Simulation summary

When InP (F-43m) is measured, the band gap is 1.34 eV (298 K). Within an optimally tuned hybrid with spin-orbit coupling, InP is found to have a theoretical VBM–CBM gap of 1.32 eV.
Within r2SCAN+U, NiCoF6 in R-3 is found to have a volume per atom of 11.6 Å³/atom.
Within DFT (LDA), GdMgTl2 in Fm-3m is found to have a heat of formation of -0.36 eV atom⁻¹.
Li2BeH4 in Fd-3m was studied in DFT-r2SCAN, where its theoretical VBM–CBM gap equals 4.50 eV.